DFT results

DFT (r2SCAN) predicts that CoPbF6 in R-3 has a lowest optical phonon at the zone centre (negative if imaginary) of 117.8 cm⁻¹.
hybrid DFT (HSE06) predicts that Rh3Ir in Pm-3m has a lowest optical phonon at the zone centre (negative if imaginary) of 169.2 cm⁻¹.
DFT-PBEsol gives La3Ni2Au in P4/mmm (fixed Y3Ni2Au cell) a lowest optical phonon at the zone centre (negative if imaginary) of 21.42 cm⁻¹.
HSE06+D3(BJ) predicts that Ga4Se3S in P63mc has a lowest optical phonon at the zone centre (negative if imaginary) of 15.01 cm⁻¹.
PET-OMat-S (machine-learned potential) predicts that spinel MgTi2O4 (+1% isotropic strain within the (110) plane) has a lowest optical phonon at the zone centre (negative if imaginary) of 146.3 cm⁻¹.
SevenNet-0 (machine-learned potential) gives Au2Cu3 in I4/mmm (under an applied pressure of 3 GPa) a lowest optical phonon at the zone centre (negative if imaginary) of 67.77 cm⁻¹.
DFT (r2SCAN) gives Ba2HFI2 in P-4m2 (uniaxially strained by -0.8% along [110]) a lowest optical phonon at the zone centre (negative if imaginary) of 64.12 cm⁻¹, a mean electronic relative permittivity of 3.823 and a long-wavelength refractive index (mean over directions) of 1.955.
DFT (r2SCAN) predicts that BeHg4S4Se in R3m (remark: doubtful: differences from other cells or methods may come from unequal k-meshes, smearings or other settings) has a lowest optical phonon at the zone centre (negative if imaginary) of 11.22 cm⁻¹.
hybrid DFT (HSE06) gives Al2SiTe in I-42d (+2.25% shear deformation between [001] and [100]) a lowest optical phonon at the zone centre (negative if imaginary) of 80.02 cm⁻¹.
PET-OMAD-S (machine-learned potential) gives Al5As2Sb3 in R-3m (-1% isotropic strain within the (11-20) plane) a lowest optical phonon at the zone centre (negative if imaginary) of 50.68 cm⁻¹.
DFT (r2SCAN) predicts that Mg2TiO4 in P-3m1 has a lowest optical phonon at the zone centre (negative if imaginary) of 94.55 cm⁻¹.
DFT-PBEsol predicts that YNiAuZn in R3m (+2.25% biaxial strain in the (0001) plane) has a lowest optical phonon at the zone centre (negative if imaginary) of 85.21 cm⁻¹.
DFT-PBEsol predicts that Ga5AlP2As4 in R3 (+2.4% uniaxial strain along [1-100]) has a lowest optical phonon at the zone centre (negative if imaginary) of 60.38 cm⁻¹.
PET-OMat-S (machine-learned potential) predicts that Sc2TiGaC in P4/mmm has a lowest optical phonon at the zone centre (negative if imaginary) of 125.7 cm⁻¹.
DFT-PBEsol predicts that CoPtGeSi in Pmc21 has a lowest optical phonon at the zone centre (negative if imaginary) of 92.57 cm⁻¹, an electron-phonon coupling constant λ of 0.262 and an electrons' mean free path at 300 K of 8.394 nm.
PET-OMat-S (machine-learned potential) gives In2CoNiSb2 in R3m (-1% isotropic strain within the (10-10) plane) a lowest optical phonon at the zone centre (negative if imaginary) of 74.21 cm⁻¹.